With DFT (PBE), we obtain for MnRu [P63/mmc] a highest magnetic moment on any atom of 2.36 μ_B, a μ_0M_s of 0.00 T, a magnitude of the spin polarisation P at the Fermi energy of 0.0 % and an energy by which FM order is favored over the best competing order of -146 meV per magnetic atom.